Calculated properties

formula; case; theory; remark; shortest Ta–O bond length [Å]; largest bond length d(Ta–O) [Å]; substrate–adsorbate bond distance d(Ta–S) [Å]
amorphous Ta2O5 with a surface OH density of 4.7 nm⁻²; "surface Ta atom (bonded to 5 O, and to S of the adsorbate; 3.8 Å below the adsorbate-free surface's top heavy atom) beside intact adsorbed EtSH, adsorption density 0.79 nm⁻²"; r2SCAN+rVV10; "one small patch, and a learned potential made the glass; the surface is metastable, as it has a lower form"; 1.86; 1.99; 2.86